First-principles data

LaCoSi2 (Cmcm) by r2SCAN -> cell volume per atom 18 Å³ per atom
AgRh5 (P4/mmm, #123), external pressure of 4 GPa by PBEsol -> cell volume per atom 14 Å³ per atom
SnGe4S2Se3 (R3m, #160) by HSE06 -> cell volume per atom 23 Å³ per atom
NiIrNbMg (F-43m, #216) by LAK -> cell volume per atom 15 Å³ per atom